First-principles data

crystal  system  method  remark  result
reaction Ru(C2H5)Cp(CO)2* → Ru(C2H4)Cp(CO)2* + H* on Ru(0001) precovered with 5.0 O per nm²  cell cross-section 1.59 nm^2  harmonic transition-state theory on rev-vdW-DF2  this method missed its lab check on clean surfaces' barriers; may be too fast, as any rise to the separated fragments isn't counted  log10 of the forward rate constant in s⁻¹ (200 °C) 4.9; log10 of the forward rate constant in s⁻¹ (300 °C) 6.1; log10 of the forward rate constant in s⁻¹ (400 °C) 6.9; log10 of the reaction probability per collision from the gas (300 °C, if the layer doesn't block it) 0.0
SiH(CH3)2* → SiHCH3* + CH3* on Mo(110)  -  harmonic transition-state theory on optB88-vdW//rev-vdW-DF2  the same calculation in rev-vdW-DF2 missed its lab check on barriers  log10 of the forward rate constant in s⁻¹ (200 °C) 7.7; log10 of the forward rate constant in s⁻¹ (300 °C) 8.6; log10 of the forward rate constant in s⁻¹ (400 °C) 9.2; log10 of the backward rate constant in s⁻¹ (300 °C, per site at unit coverages) 2.7